Simulation summary

Q: What does HSE06 on r2SCAN geometries give for an O atom (bonded to 2 In and 2 Zn; 3.34 Å from the defect) at an O vacancy (charge 0; the missing O was bonded to 2 In and 2 Zn; nearest metals Zn at 1.6 Å, In at 1.9 Å, In at 2.2 Å, Zn at 2.4 Å and In at 3.5 Å) in In-Ga-Zn oxide (amorphous, 2:1:1 metal atomic ratio) (remark: such values missed their lab check; a learned potential made the glass)?
A: The quadrupole coupling C_Q of ¹⁷O is 1.48 MHz.

Task: estimate the r2SCAN-D4//ωB97X-D3(BJ) result for the OH⁺ + InCl + 2e⁻ fragmentation channel of gas-phase InCl(OH) under electron impact (remark: not checked against measurements).
Answer: thermochemical threshold energy at 0 K 14.74 eV

Task: estimate the GGA-PBEsol result for Rh self-diffusion along the coincidence interface of Rh(111) with Ti-terminated TiN(111) (matched at 16:13 surface cells, rotated by 13.9°, TiN strained by -0.4% and -0.4%) (remark: the same calculation in r2SCAN missed its lab check; an idealized interface).
Answer: formation energy of the Rh vacancy 1.48 eV and formation energy of the Rh self-interstitial 4.81 eV

Task: estimate the r2SCAN on r2SCAN+rVV10 geometries result for an M-phase (P21/c) HfO2 (111) film with 6 layers of metal ions and vacuum on both sides (bare) (remark: not checked against measurements).
Answer: surface energy (mean of both faces) 1.49 J/m2, energy relative to the bulk monoclinic (P21/c) phase 376.1 meV per cation and magnitude of the difference between its faces' vacuum levels 0.00 eV

Task: estimate the r2SCAN meta-GGA result for a Ga atom (bonded to 5 O at 1.88 to 2.05 Å) in InGaZnO4 (amorphous, quench rate = 3 K/ps) (defect-free, quenched sample 8) (remark: such values missed their lab check; a learned potential made the glass).
Answer: quadrupole coupling C_Q of ⁷¹Ga 25.5 MHz and field-gradient asymmetry η 0.21

Task: estimate the transition-state theory on r2SCAN+rVV10 result for tetraisopropoxohafnium adsorbed on a full inhibitor layer of acetic acid (bound by AcOH + OH* → C2H3O2* + H2O; 3.4 per nm²) on amorphous SiO2 with 4.1 OH per nm² (1.45 nm² cell, gas at 10 Pa) (remark: not checked against measurements; one patch of a glass that a learned potential made; the slab has a lower form; with estimated vibrations).
Answer: log10 of the equilibrium fractional coverage by the intact molecule, ignoring reactions (250 °C) -3.8

Q: What does rev-vdW-DF2 give for the reaction cyclo[C(CC)CCHCCHCH]* → cyclo[C(CC)CCCCHCH]* + H* on Ru(10-11) (remark: not checked against measurements)?
A: The reaction energy (each species adsorbed separately) is 0.29 eV.

Task: estimate the ωB97M-V/SMD//B3LYP-D4 result for the aqueous cleavage of the B-O bond of B(OH)2-OSi(OH)3 (a cluster model of borosilicate glass) by water (helped by ethylenediamine) (3 further explicit waters, etchant at 1 mol/L, associative path) (remark: this method missed its lab check).
Answer: electronic energy of the reactant complex relative to the separated reactants -75.1 kJ/mol, electronic energy of the first transition state relative to the separated reactants (B-O forms) -43.8 kJ/mol, electronic energy of the first intermediate relative to the separated reactants (adduct) -50.8 kJ/mol, electronic energy of the second transition state relative to the separated reactants (2 H transfers) -38.6 kJ/mol, electronic energy of the second intermediate relative to the separated reactants (adduct) -95.8 kJ/mol and electronic energy of the third transition state relative to the separated reactants (B-O breaks) -50.5 kJ/mol

Q: What does r2SCAN+rVV10 give for Be-doped wurtzite GaN with 6.25% cation substitution and compensating N vacancies on 2.08% of N sites (stress-free, one quasi-random Ga45Be3N47 cell, single domain) (remark: not checked against measurements)?
A: The elastic constant C11 is 345 GPa, the elastic constant C12 is 130 GPa, the elastic constant C13 is 94 GPa, the elastic constant C33 is 383 GPa and the elastic constant C44 is 90 GPa.

Task: estimate the r2SCAN + transition-state theory with r2SCAN vibrations result for Zr2Si [No. 140] (0.2 at.% excess Si) (remark: this method missed its lab check on diffusion in compounds; a lower path may exist).
Answer: Arrhenius activation energy at 300 °C of the net-transport (not tracer) diffusivity of Zr (in the basal plane) 4.67 eV, log10 of the net-transport (not tracer) diffusivity of Zr in cm²/s at 100 °C (in the basal plane) -64.3, log10 of the net-transport (not tracer) diffusivity of Zr in cm²/s at 300 °C (in the basal plane) -42.7, log10 of the net-transport (not tracer) diffusivity of Zr in cm²/s at 400 °C (in the basal plane) -36.6, prefactor of the net-transport (not tracer) diffusivity of Zr (in the basal plane) 0.02 cm²/s and activation volume of the net-transport (not tracer) diffusivity of Zr (in the basal plane) 1.09 atomic volumes

Q: What does PBEsol ΔSCF on r2SCAN+rVV10 geometries give for a surface Si atom (bonded to H and 3 Si, and to Mo of the adsorbate; level with the adsorbate-free surface's top heavy atom) beside reacted MoO2Cl2 (split into Cl2MoO (on H and Si) and O (on Si)) on H/Si(111) (1 ML, one H on each top Si) (coverage 0.87 per nm²) (remark: its lab check passed, but had no case like this; other products may be lower)?
A: The core-level Si 2p3/2 binding energy (from the vacuum level of the adsorbate-free surface, calibrated to one measured line) is 104.19 eV and the core-level Si 2p3/2 binding-energy shift (relative to the substrate's own line) is 0.07 eV.

Q: What does r2SCAN+rVV10 on rescaled rev-vdW-DF2 geometries give for Hf_Pt in PtSi(011) (Si-terminated, site depth 1.0 Å) (axes b < a < c) (remark: the same calculation in rev-vdW-DF2 missed its lab check on pure metals)?
A: The substitution energy (Hf taken from solid Hf, Pt returned to solid Pt) is 0.75 eV and the segregation energy (from the like site 4.0 Å deep, negative if this site is favored) is -0.04 eV.